Formula & System & Method & Remark & Result \\
\hline
layered hexagonal (held flat) Al0.67Sc0.33N with Ti on 6.25% of the cation sites and compensating vacancies on 2.08% of the cation sites & stress-free, one quasi-random Al28Sc16Ti3N48 cell & r²SCAN+rVV10 & - & volume per cation site 22.05 Å³; c/a ratio 1.244 \\
wurtzite-phase Al$_{0.75}$Sc$_{0.25}$N in which phosphorus occupies 2.08% of the anion positions & unstressed, disorder represented by a single Al$_{36}$Sc$_{12}$PN$_{47}$ quasirandom cell & r²SCAN+rVV10 & - & volume per cation site 22.74 Å³; c/a ratio 1.545; mean internal parameter u 0.3927 \\
Hf$_{0.5}$Zr$_{0.5}$O$_2$:Si (6.25 cat%) in the monoclinic P21/c phase & -3% biaxial strain relative to the polar phase's (111) plane, lowest-energy orientation for this phase, one Hf$_{15}$Zr$_{15}$Si$_2$O$_{64}$ SQS cell & r²SCAN+rVV10 & the monoclinic phase is strongly distorted & volume per cation site 33.89 Å³; mean in-plane stress (positive if tensile) -4.1 GPa \\
polar orthorhombic (Pca21) Hf0.5Zr0.5O2 with Ce on 6.25% of the cation sites & (001) film at -3% biaxial strain, one quasi-random Hf15Zr15Ce2O64 cell, uniform polarization reversal through the tetragonal structure & r²SCAN+rVV10 & - & volume per cation site (at the transition state) 32.61 Å³; computed band gap (at the transition state) 2.70 eV \\
polar orthorhombic (Pca21) ZrO$_2$ with Ge on 6.25% of the cation sites & unstressed, disorder represented by a single Zr$_{30}$Ge$_2$O$_{64}$ quasirandom cell & r²SCAN+rVV10 & - & volume per cation site 33.84 Å³; mean polar displacement of the anions from their fluorite sites 0.234 Å \\
wz-ZnO:Li,Sc with 4.17% Li and 4.17% Sc as percentages of all cation sites & unstressed, disorder represented by a single Zn$_{44}$Li$_2$Sc$_2$O$_{48}$ quasirandom cell & r²SCAN+rVV10 & - & volume per cation site 23.46 Å³; c/a ratio 1.602; mean internal parameter u 0.3814 \\
wz-AlN with a cation-site Cr concentration of 8.33% & zero stress, one Al$_{44}$Cr$_4$N$_{48}$ SQS supercell, coherent switching path through the planar layered-hexagonal structure & r²SCAN+rVV10 & an electronic state is unsure & volume per cation site (at the transition state) 19.84 Å³; c/a ratio (at the transition state) 1.307; computed band gap (at the transition state) 0.92 eV \\
polar orthorhombic (Pca21) HfO$_2$ with Ti on 6.25% of the cation sites & (001) thin film under -1% biaxial strain, one quasirandom Hf$_{30}$Ti$_2$O$_{64}$ supercell & r²SCAN+rVV10 & - & volume per cation site 32.37 Å³; mean polar displacement of the anions from their fluorite sites 0.294 Å; mean in-plane stress (positive if tensile) -5.0 GPa \\